At the LAK on r2SCAN geometries level, an O atom (neighbours Zn at 1.96 Å (which has 4 O), Zn at 2.01 Å (4 O), Zn at 2.09 Å (4 O), In at 2.15 Å (3 O); 3.47 Å from the defect) at an O vacancy holding one H (charge 0; as H on metal; the missing O was bonded to 1 In, 1 Ga and 1 Zn; nearest metals In at 1.8 Å, Zn at 2.0 Å, Ga at 2.3 Å, In at 3.7 Å and Zn at 4.1 Å) in amorphous InGaZnO4 with a low mass density of 4.75 g cm⁻³ (remark: a learned potential made the glass; this form is never the stable one in HSE06) shows a net s spin on the atom (in its PAW sphere) of 0.010 electrons and a net p spin on the atom (in its PAW sphere) of 0.092 electrons.